Ra₃Tc₂O₇ (space group I4/mmm, no. 139)
functional: r2SCAN
electron effective mass: 0.37 m_e

MnS₂ (space group Fd3̄m, no. 227)
functional: r2SCAN
magnetic polarization J: 0.63 T
spin polarization at E_F: 29 %

Sr₂Ag₅Zn₁₂ (space group R3̄m, no. 166)
functional: r2SCAN
mean Bader basin volume V_Bader of Sr: 18.7 Å³
mean Bader basin volume V_Bader of Ag: 18.8 Å³
mean Bader basin volume V_Bader of Zn: 17.0 Å³

Ba5Pt2Ge (space group I4/mcm)
functional: r2SCAN
G: 11.7 GPa
E-modulus: 31.0 GPa
Poisson's ratio σ: 0.33
volumetric mass density: 6.81 g cm⁻³
inverse volume compressibility: 29.8 GPa
universal elastic anisotropy (A_U): 0.16

CaCF (space group C2/m, no. 12)
functional: r2SCAN
zz component of the Ca electric-field-gradient tensor in its principal axis system: 0.45 ×10²¹ V/m²
η of the EFG at Ca: 0.96
Ca quadrupolar coupling constant C_Q (absolute value): 0.443 MHz
frequency of the uppermost Ca NQR line: 0.086 MHz
zz component of the C electric-field-gradient tensor in its principal axis system: -6.43 ×10²¹ V/m²
η of the EFG at C: 0.03

ZnFeF5 (space group P21/c)
functional: r2SCAN+U
G: 27.4 GPa
E-modulus: 61.5 GPa
Poisson's ratio σ: 0.12
volumetric mass density: 4.10 g cm⁻³
inverse volume compressibility: 22.7 GPa
universal elastic anisotropy (A_U): 1.6

Hf₂IrZn (space group P2₁/m, no. 11)
functional: r2SCAN
wavelength of the reflectance dip: 440 nm
R at the reflectance dip: 42 %

C₁₀H₁₃NOS (space group P1̄, no. 2)
functional: r2SCAN+rVV10
energy spacing of the two uppermost valence bands: 0.22 eV